Calculated properties

HISS gives LaOH (space group R-3m) a calculated smallest direct gap of 5.345 eV.